Computed values

Within DFT-PBE, trigonal RbTlSnF6(11-20) (P3m1) (9.3 Å thin film) is found to have a surface energy γ of 0.19 J m⁻².